Simulation summary

Compound & Symmetry & Theory & Result \\
\hline
BaLa2Si2O8 & C2/c & r2SCAN & calculated density 5.78 g/cm3; formation energy ΔE$_{cp}$ relative to the most competing phases 60 meV/atom; atomization energy per atom 6.64 eV atom⁻¹ \\
BaF7Nb & #11 & r²SCAN+rVV10 & theoretical VBM–CBM gap 5.42 eV \\
Dy$_{2}$H$_{4}$S & R$\bar{3}$m & r²SCAN+rVV10 & calculated density 7.35 g/cm3 \\
NaLuMg6S8 & R3m & HSE06 & atomic volume 22.6 Å³/atom \\